Simulation summary

formula, case, method, remark, interaction energy (1.1 Å apart) [eV], interaction energy (1.2 Å apart) [eV], interaction energy (1.3 Å apart) [eV], interaction energy (1.4 Å apart) [eV], interaction energy (1.5 Å apart) [eV], interaction energy (1.6 Å apart) [eV]
isolated In⁰–Re⁰ atom pair, "lowest state found, referenced to the free atoms", scalar-relativistic LDA, "not checked against measurements; lacks spin-orbit coupling, which matters here", 175.6, 114.1, 74.52, 48.91, 31.81, 20.35